a-GeSe, reaction Ge-Se + NH3 → Ge-NH2 + H-Se of one molecule with one Ge-Se bond, at one 2.4 Å bond picked as typical, with the attacked Ge bonded to 2 Se and 2 Ge, and the leaving Se to 2 Ge at an angle of 96° to the bond
functional: r²SCAN+rVV10
remark: a learned potential made the glass; other bonds change too
zero-point correction to the energy of the molecule beside the bond before it reacts (relative to the free gas and the empty glass): 0.10 eV